Simulation summary

- Li4OBr2 (space group I4/mmm, tetragonal), +2% biaxial strain in the (110) plane, other dimensions held: LDA (remark: doubtful) orientationally averaged effective hole mass (harmonic average) 2.197 m_0
- α-Zn2V2O7 (space group C2/c): PBEsol (remark: doubtful) orientationally averaged effective hole mass (harmonic average) 2.094 m_0
- cubic perovskite strontium metasilicate, -1.5% biaxial strain in the (001) plane, other dimensions held: rSCAN (remark: doubtful) orientationally averaged effective hole mass (harmonic average) 0.922 m_0
- YTaN2O (space group Pmc21): r²SCAN orientationally averaged effective hole mass (harmonic average) 0.909 m_0